Crystal & Symmetry & Case & Theory & Remark & Midgap formation energy [eV] \\
\hline
orthorhombic Cd$_{2}$HgSe$_{2}$S & Cmc2$_{1}$ & substitutional F on the Se site (F$_{Se}$), optimal growth conditions for forming the defect & r²SCAN+rVV10 with HSE06 band edges & further charges may be stable & 0.71 \\
MgNa$_{2}$Si$_{5}$O$_{12}$ clinopyroxene & - & O vacancy (V$_{O}$), 4g site at (0.32, 0.02, 0.62), under growth conditions most favorable to the defect & r²SCAN with HSE06 band edges & - & 1.27 \\